Calculated properties

| Compound | Space group | System | Method | Remark | Result |
|---|---|---|---|---|---|
| Rb$_2$K$_2$ZnP$_2$ | R$\bar{3}$m | under uniaxial strain of +1.2% in the [1$\bar{1}$00] direction | HSE06 hybrid DFT | - | computed band gap 1.46 eV |
| H<sub>4</sub>NiNBr<sub>3</sub> | P6<sub>3</sub>, no. 173 | - | LAK | - | net moment 0.22 μB/atom |
| C<sub>30</sub>H<sub>32</sub>N<sub>2</sub>O<sub>2</sub> | P-1, no. 2 | - | HSE06+D3(BJ) | doubtful: the cell isn't fully relaxed | computed smallest direct gap 1.541 eV |
| Ga<sub>2</sub>Ti<sub>6</sub>S | Fm-3m, no. 225 | - | HSE06 hybrid DFT | doubtful: the gap is so narrow that the bands may be crossed or inverted | computed smallest direct gap 0.072 eV |